Simulation summary

Q: What does r²SCAN give for Na3GaH6 (space group Cmc21)?
A: The E_above_hull is 51 meV atom⁻¹, the E_coh per atom is 2.17 eV atom⁻¹ and the mass per unit volume is 1.61 g/cm3.

Q: What does r²SCAN give for Al4 Ca1 Mg8 (space group #139)?
A: The magnitude of C_Q(Al) is 2.24 MHz and the highest Al NQR frequency is 0.614 MHz.

Task: estimate the r²SCAN+rVV10 result for PuHfCl6 (space group C2/m).
Answer: Drude plasma frequency 0.66 eV, rms electron group velocity at E_F 1.61 ×10⁵ m/s, ρλ 206 ×10⁻¹⁶ Ω m², plasma frequency along the direction where it is lowest 0.27 eV, max. plasma freq. 1.06 eV and best-axis ρλ 81.2 ×10⁻¹⁶ Ω m²

Q: What does r²SCAN give for Au1 Ni2 Rh1 Sc4 (space group #166)?
A: The nickel electric field gradient (V_zz) is -0.30 ×10²¹ V/m², the asymmetry parameter η of the Ni EFG tensor is 0.00, the magnitude of C_Q(Ni) is 1.16 MHz, the highest Ni NQR frequency is 0.581 MHz, the rhodium electric field gradient (V_zz) is 1.61 ×10²¹ V/m² and the asymmetry parameter η of the Rh EFG tensor is 0.00.

Q: What does r²SCAN give for Fe7 Pt1 (space group #229)?
A: The Drude plasma frequency is 5.67 eV, the rms electron group velocity at E_F is 6.96 ×10⁵ m/s, the ρλ is 13.2 ×10⁻¹⁶ Ω m² and the current spin polarisation P is 72 %.

Task: estimate the r²SCAN+U result for Mg3 Mn2 O8 (space group #64).
Answer: cell volume per atom 10.8 Å³ per atom

Q: What does r²SCAN give for Li7NpO6 (space group R3)?
A: The net spin moment is 0.14 Bohr magnetons per atom.

Q: What does r²SCAN give for Rb2 Rh3 S4 (space group #69)?
A: The elastic stiffness constant C44 is 5.8 GPa, the elastic stiffness constant C55 is 9.9 GPa and the elastic stiffness constant C66 is 24.7 GPa.